Calculated properties

Formula  System  Theory  Remark  log10 of the rate per empty site in s⁻¹ for gas-phase reactant at 1 Torr crossing the barrier at 25 °C  log10 of the rate per empty site in s⁻¹ for gas-phase reactant at 1 Torr crossing the barrier at 250 °C  log10 of the rate per empty site in s⁻¹ for gas-phase reactant at 1 Torr crossing the barrier at 600 °C  log10 of the surface reaction rate constant in s⁻¹ at 25 °C, from the adsorbed state  log10 of the surface reaction rate constant in s⁻¹ at 250 °C, from the adsorbed state
Si(111):H with one H per top Si  etch step (*Si)3SiF + HF(g) → (*Si)2SiF2 + *SiH (HF breaking the Si-Si back bond), 1.15 nm^2 surface supercell  transition-state theory on rev-vdW-DF2//r2SCAN+rVV10  r2SCAN+rVV10 missed its lab check on barriers  -20.6  -10.5  -5.0  -15.4  -3.7
a-SiO2 with 4.1 OH/nm²  etch step (*O)2SiF2 + HF(g) → (*O)SiF3 + *OH (HF breaking the Si-O back bond), reactant-state bonds at one Si centre: r(Si–F) = 1.58/1.58 Å, r(Si–O) = 1.59/1.61 Å, cell area = 1.45 nm²  transition-state theory on ωB97M-V//r2SCAN+rVV10 with a CCSD(T) cluster correction  r2SCAN+rVV10 missed its lab check on barriers; one patch of a glass that a learned potential made; one site of one small amorphous model; the surface is metastable, as it has a lower form  -8.7  -4.0  -1.4  -2.8  3.8